First-principles data

orthorhombic Pd$_{2}$Sn (#62); DFT-r2SCAN; net magnetization 0.00 Bohr magnetons per atom